Si3Ge (P-4m2) with O on 2.08% of the Si sites (7.5×10²⁰ cm⁻³), ordered alloy, periodic array of neutral dopants, site beside 2 Si and 2 Ge, at the undoped r2SCAN lattice, a competing form, site symmetry m | r2SCAN (remark: not checked against measurements) | energy relative to the preferred form with site symmetry mm2 0.83 eV | mean nearest-neighbor distance of O 2.287 Å | shortest nearest-neighbor distance of O 1.739 Å | longest nearest-neighbor distance of O 3.066 Å | displacement of O from the lattice site 0.77 Å
2H-WS2:Tc (P63/mmc, [Tc] = 7.7×10²⁰ cm⁻³, 4.17% of W sites), bulk layered crystal, periodic array of neutral dopants, at the undoped r2SCAN+rVV10 lattice, a competing form, site symmetry -6m2 | r2SCAN+rVV10 (remark: not checked against measurements) | energy relative to the preferred form with site symmetry mm2 0.09 eV | mean nearest-neighbor distance of Tc 2.391 Å | displacement of Tc from the lattice site 0.00 Å | magnetic moment per dopant 0.62 μB